- copper [No. 225], substitutional Ni-F pair (both on Cu sites), supercell of 108 sites, pair 3.99 Å apart on sites 3.57 Å apart, no host atom adjacent to both: DFT (r2SCAN) change in the relaxation volume on pairing 0.1 Å³, largest displacement of a host atom 0.07 Å, Bader charge of Ni -0.08 e, shortest Ni-Cu distance 2.50 Å, displacement of Ni off the lattice site 0.00 Å, Bader charge of F -0.75 e
- Mo [Im-3m], Cu-H pair (Cu on Mo's site and interstitial H), 108-site supercell, 2.79 Å apart, sharing 2 host neighbours, H beside 4 Mo: DFT (r2SCAN) change in the relaxation volume on pairing 0.1 Å³, largest displacement of a host atom 0.10 Å, Bader charge of Cu -0.37 e, shortest Cu-Mo distance 2.74 Å, displacement of Cu off the lattice site 0.02 Å, Bader charge of H -0.53 e
- iridium [No. 225], F_Ir–O_Ir defect pair, with both F and O off-center,, supercell of 108 sites, F and O 4.32 Å apart on sites 4.72 Å apart, no host atom adjacent to both, 3 Ir around F, 3 Ir around O: DFT (r2SCAN) change in the relaxation volume on pairing 0.0 Å³, largest displacement of a host atom 0.15 Å, Bader charge of F -0.65 e, shortest F-Ir distance 2.29 Å, displacement of F off the lattice site 0.57 Å, Bader charge of O -0.80 e
- cobalt [No. 225], interstitial O paired with Ti substituting for Co, 108-site supercell, 3.08 Å separation, 3 shared host neighbours, O coordinated by 6 Co, antiparallel moments: DFT (r2SCAN) change in the relaxation volume on pairing -0.1 Å³, largest displacement of a host atom 0.18 Å, Bader charge of Ti 1.31 e, shortest Ti-Co distance 2.50 Å, displacement of Ti off the lattice site 0.06 Å, Bader charge of O -1.16 e